Compound; Space group; Case; Theory; Remark; Defect formation energy [eV]
CdHgZn2Te4; Amm2; neutral Te interstitial, 32-atom cell, from the pure elements; PET-MAD-S 1.6 (machine-learned potential); doubtful; 2.0
rhombohedral Te2Se; R3m; neutral selenium vacancy defect (Vac_{Se}), supercell size: 48 atoms, chemical potential limit: Te-rich; TM; doubtful: it includes the strain energy of another functional's geometry; 0.9